Calculated properties

Formula	Space group	Theory	Result
LaPt2SbAs	P4/nmm	r2SCAN meta-GGA	formation energy -1.0 eV per atom
La₆SbAs₅	C2/m	r2SCAN+rVV10	principal EFG component Vzz at the Sb site 0.19 ×10²¹ V/m²; EFG asymmetry parameter η at the Sb site 0.59; abs(CQ) for Sb 2.54 MHz; highest Sb NQR frequency 0.718 MHz
CrAlGe	Fdd2	r2SCAN meta-GGA	formation energy 0.0 eV per atom
Ba₃Au₂	P-3m1	r2SCAN meta-GGA	Ba 5p orbital occupancy per atom 6.0; EF-referenced center of mass of the occupied Ba 5p partial DOS -14.53 eV; Au 5d orbital occupancy per atom 9.8; EF-referenced center of mass of the occupied Au 5d partial DOS -4.68 eV
Co₄InS₈	F-43m	r2SCAN meta-GGA	unscreened Drude plasma energy 1.07 eV; ħω of the lowest plasmon 20.29 eV; solar energy absorption of an opaque layer 63 %; visible transmittance T_vis at a film thickness of 10 nm 36 %; mean imaginary part of the interband dielectric function from 800 to 2500 nm 7.5
C₂H₈N₁₀O₂	P2₁/c	r2SCAN+rVV10	formation energy -0.1 eV per atom
SrZnGe2O6	C2/c	HSE06 hybrid DFT	theoretical bandgap energy 4.7 eV
Sr₂CdO₂Br₂	C2/m	r2SCAN meta-GGA	distance to the convex hull 0.0 meV atom⁻¹; E_coh 4.15 eV per atom; volumetric mass density 4.89 g cm⁻³